Computed values

formula; space group; theory; formation energy per atom [eV per atom]
Rh6Cd2B; Fm-3m; r2SCAN; -0.17